Calculated properties

When gaseous GaMe3(AsH3) (name: (arsine)trimethylgallium) is calculated with ωB97X-D3(BJ), the gallium–carbon distance (centre to ligand) is 1.987 angstrom, the Ga–As separation is 2.690 angstrom, the θ(As–Ga–C) is 97 ° and the angle subtended at Ga by two C atoms is 119 °.
When the transition state of the gas-phase silylation Ga(C2H5)3 + Si2H6 → Ga(C2H5)2(SiH3) + SiH3CH2CH3 (singlet path) is calculated with ωB97X-D3(BJ), the Ga-C distance (breaking bond) is 2.16 angstrom, the Mayer bond order for the Ga-C bond being cleaved is 0.56, the d(Si–Si) of the breaking bond is 2.69 angstrom, the Mayer bond-order index for the dissociating Si-Si bond is 0.48, the forming Ga–Si bond length is 2.53 angstrom and the forming-bond Ga-Si Mayer BO is 0.51.
We ran ωB97X-D3(BJ) on gaseous Ga(vinyl)2⁻ (singlet, anion of: divinylgallium) and found that its gallium–carbon distance (centre to ligand) is 2.089 angstrom and its angle subtended at Ga by two C atoms is 96 °.
We ran ωB97X-D3(BJ) on gaseous GaMe2(PH3) (name: dimethyl(phosphine)gallium) and found that its gallium–carbon distance (centre to ligand) is 1.995 angstrom, its Ga–P separation is 2.502 angstrom, its angle subtended at Ga by two C atoms is 120 °, its θ_min(C–Ga–P) is 103 ° and its maximum bond angle θ(C-Ga-P) is 104 °.
When gaseous GaMe2F⁻ (doublet, anion of: fluorodimethylgallium) is calculated with ωB97X-D3(BJ), the gallium–carbon distance (centre to ligand) is 2.030 angstrom, the Ga–F separation is 1.863 angstrom, the angle subtended at Ga by two C atoms is 114 ° and the θ(C–Ga–F) is 105 °.
When gaseous GaMe3(AsH3)⁻ (doublet, anion of: (arsine)trimethylgallium) is calculated with ωB97X-D3(BJ) (remark: the ion is at best metastable), the gallium–carbon distance (centre to ligand) is 2.020 angstrom, the Ga–As separation is 2.592 angstrom, the θ_min(As–Ga–C) is 104 °, the maximum bond angle θ(As-Ga-C) is 108 ° and the angle subtended at Ga by two C atoms is 113 °.
We ran ωB97X-D3(BJ) on gaseous GaMe2(NHMe) (name: dimethyl(methylamido)gallium) and found that its gallium–carbon distance (centre to ligand) is 1.966 angstrom, its Ga–N separation is 1.827 angstrom, its angle subtended at Ga by two C atoms is 127 °, its θ_min(C–Ga–N) is 116 ° and its maximum bond angle θ(C-Ga-N) is 117 °.
When the homogeneous gas reaction in which Ga(C2H5)3 and BH3 swap ligands to yield GaH(C2H5)2 and BH2CH2CH3 is calculated with ωB97X-D3(BJ), the Ga–C interatomic distance for the bond that reacts in the first reactant is 1.98 angstrom, the Ga–C Mayer bond order in the first reactant (reacting bond) is 1.01, the Hirshfeld charge of Ga in the first reactant is 0.50 e, the B–H bond length (reacting bond, second reactant) is 1.20 angstrom, the B-H Mayer BO (reacting bond, reactant 2) is 0.98 and the B Hirshfeld charge (reactant 2) is 0.18 e.